{"compound": "TiPt2Se3Te3", "space_group": "P3m1, No. 156", "method": "r2SCAN+D3(BJ)", "bulk modulus [GPa]": 44}
{"compound": "ZrSnS2Se2", "space_group": "P-3m1, No. 164", "method": "HSE06+D3", "calculated band gap [eV]": 1.37}
{"compound": "HI3", "space_group": "P21/m, No. 11", "method": "MVS", "remark": "doubtful", "mean electron effective mass [m_e]": 0.84}
{"compound": "ZrTi2Se6", "space_group": "C2/m, No. 12", "system": "(001) in-plane biaxial strain of +2%", "method": "r2SCAN+D3(BJ)", "lattice constant a [Å]": 16.55, "lattice constant b [Å]": 3.704, "lattice constant c [Å]": 7.442, "density [g/cm³]": 5.027, "mean distance to the nearest neighbour [Å]": 2.567, "shortest distance from Se to its first shell of neighbours [Å]": 2.526}
{"compound": "TiVS3Se", "space_group": "Pm, No. 6", "method": "r2SCAN+rVV10", "mean distance from the Ti site to its 6 nearest neighbours [Å]": 2.448}
{"compound": "KAlS2", "space_group": "C2, No. 5", "method": "PET-MAD-S 1.6 (machine-learned potential)", "lowest optical phonon at the zone centre (negative if imaginary) [cm⁻¹]": 40.31}
{"compound": "InGeP", "space_group": "P3m1", "system": "-1.5% biaxial strain in the (0001) plane", "method": "r2SCAN", "volume [Å³/atom]": 24.2}
{"compound": "Ni2Se", "space_group": "Cmcm, No. 63", "system": "uniaxial [001] strain of -2%", "method": "r2SCAN", "density of states within about 0.2 eV of the Fermi level [states/eV per atom]": 1.024}
{"compound": "SmSeF", "space_group": "P4/nmm", "method": "SevenNet-l3i5 (machine-learned potential)", "lowest optical phonon at the zone centre (negative if imaginary) [cm⁻¹]": 75.55}
{"compound": "U2BiN2", "space_group": "I4/mmm", "system": "+1.6% biaxial strain in the (001) plane", "method": "LDA", "density of states within about 0.2 eV of the Fermi level [states/eV per atom]": 1.918, "spin polarisation near the Fermi level [%]": 97.17, "largest spin moment on one atom [μB]": 1.193}
{"compound": "NbGeO4", "space_group": "Cmmm, No. 65", "system": "(001) in-plane biaxial strain of -1%", "method": "SCAN", "density of states within about 0.2 eV of the Fermi level [states/eV per atom]": 0.229}
{"compound": "Fe3Ni4", "space_group": "R3, No. 146", "method": "MACE-MPA-0 (machine-learned potential)", "remark": "without LO-TO splitting", "highest zone-center phonon frequency [cm-1]": 232}
{"compound": "PbVO3", "space_group": "P21/m, No. 11", "system": "ferromagnetic order", "method": "HSE06", "calculated band gap [eV]": 2.89}
{"compound": "Sn5S3SeTe", "space_group": "R3m, No. 160", "method": "PBEsol", "volume [Å³/atom]": 25.5}
{"compound": "NaHgSe", "space_group": "C2/m", "system": "+1% uniaxial strain along [001]", "method": "B3PW91", "calculated band gap [eV]": 2.33}
{"compound": "Cs3KO8", "space_group": "C2, No. 5", "method": "SevenNet-l3i5 (machine-learned potential)", "volume [Å³/atom]": 23.4}